First-principles data

Ca2Fe2RuO8 (C2) by r²SCAN (remark: the magnetic order is undecided) -> magnetic moment per atom 0.15 μB per atom